{"formula": "C2GeTi3 MAX phase(20-21) surface", "xc": "r²SCAN", "surface energy [J/m2]": 2.15}
{"formula": "GaMg2Pt2(013) surface", "sg": "Immm, no. 71", "xc": "r²SCAN", "surface energy [J/m2]": 1.22}
{"formula": "BiNi2Te(11-22) surface", "sg": "P-6m2, no. 187", "case": "spin-unpolarized", "xc": "r2SCAN+rVV10", "surface energy [J/m2]": 0.79}
{"formula": "Mo3Si3W2(141) surface", "sg": "Ibam, no. 72", "xc": "r²SCAN", "surface energy [J/m2]": 2.59}
{"formula": "C-type GaP3O9", "sg": "Cc", "case": "(11-1) surface", "xc": "r²SCAN", "surface energy [J/m2]": 1.11}
{"formula": "O9Ti3Y2(001) surface", "sg": "Pnma, no. 62", "xc": "r²SCAN", "surface energy [J/m2]": 1.26}
{"formula": "Fe5Al2B", "sg": "I4/mcm", "case": "(101) surface", "xc": "r²SCAN", "surface energy [J/m2]": 1.81}
{"formula": "O7Rb2Tl4(21-30) surface", "sg": "P-31m, no. 162", "xc": "r2SCAN+rVV10", "surface energy [J/m2]": 0.72}
{"formula": "Ba2CrO6V(10-10) surface", "sg": "P63/mmc, no. 194", "xc": "r2SCAN+U", "surface energy [J/m2]": 0.64}
{"formula": "As2Ba2Cd(023) surface", "sg": "Cmc21, no. 36", "xc": "r²SCAN", "remark": "may be polar", "surface energy [J/m2]": 0.61}
{"formula": "Sb5Sm3Ti(10-10) surface", "sg": "P63/mcm, no. 193", "xc": "r²SCAN", "surface energy [J/m2]": 0.55}
{"formula": "Al4Ba7Ge9(111) surface", "sg": "Fmm2, no. 42", "xc": "r²SCAN", "surface energy [J/m2]": 0.59}
{"formula": "GaHf3O(010) surface", "sg": "Cmcm, no. 63", "xc": "r²SCAN", "surface energy [J/m2]": 1.61}
{"formula": "PbZrO4", "sg": "P-421m", "case": "(112) surface", "xc": "r2SCAN+rVV10", "surface energy [J/m2]": 1.37}
{"formula": "Cd2MnTe3(11-20) surface", "sg": "P3m1, no. 156", "xc": "r2SCAN+rVV10", "surface energy [J/m2]": 0.41}
{"formula": "Ir5Y6(201) surface", "sg": "C2/m, no. 12", "xc": "r2SCAN+rVV10", "surface energy [J/m2]": 1.37}
{"formula": "AgCr2Se4(210) surface", "sg": "Fd-3m, no. 227", "xc": "r²SCAN", "surface energy [J/m2]": 0.69}
{"formula": "F6LaRh(01-15) surface", "sg": "R-3, no. 148", "xc": "r²SCAN", "remark": "may be polar", "surface energy [J/m2]": 0.84}
{"formula": "AcBiLi(30-31) surface", "sg": "P-6m2, no. 187", "xc": "r2SCAN+rVV10", "surface energy [J/m2]": 0.89}
{"formula": "CdCs2SnTe4(100) surface", "sg": "I-42m, no. 121", "xc": "r²SCAN", "surface energy [J/m2]": 0.18}
{"formula": "PtY2(010) surface", "sg": "Pnma, no. 62", "xc": "r²SCAN", "surface energy [J/m2]": 1.11}
{"formula": "HfZrSb", "sg": "P4/nmm", "case": "(111) surface", "xc": "r²SCAN", "surface energy [J/m2]": 1.32}
{"formula": "Bi3Cu2O14Sb3(10-11) surface", "sg": "R-3m, no. 166", "xc": "r2SCAN+rVV10", "surface energy [J/m2]": 1.29}
{"formula": "Li2S3Si(100) surface", "sg": "Cmc21, no. 36", "xc": "r2SCAN+rVV10", "surface energy [J/m2]": 0.38}